Calculated properties

compound; space group; system; theory; remark; result
Mg₂Cd₃Hg₃Se₈; P222; -; PBE; -; hole mass (harmonic mean over directions) 0.131 m_e
Na₂SnSe₃; P1̄; -; PBEsol; doubtful; hole mass (harmonic mean over directions) 2.442 m_e
MgZnO2; R3m; -; PBEsol+D3(BJ); doubtful; hole mass (harmonic mean over directions) 0.716 m_e
Ga₄Al₂P₃As₃; P3m1; ε_[112̄0] = -0.5%, uniaxial; PBEsol; -; "hole mass (harmonic mean over directions) 0.228 m_e; energy relative to the unstrained cell 0.234 meV/atom; uniaxial stress, positive in tension -0.616 GPa"
cubic perovskite lanthanum aluminum oxide; -; -; PBE; doubtful; hole mass (harmonic mean over directions) 0.850 m_e
KNaNb₂O₆ (sodium potassium niobate); R3m; strained +2.4% in shear between [0001] and [11̄00]; r²SCAN; doubtful; hole mass (harmonic mean over directions) 1.623 m_e
SnSiO4; C2; -; GLLB-SC; doubtful; hole mass (harmonic mean over directions) 8.857 m_e
WMo₂S₆; -; two-dimensional crystal, +3.6% equibiaxial in-plane strain; RPBE+SOC; -; hole mass (harmonic mean over directions) 1.865 m_e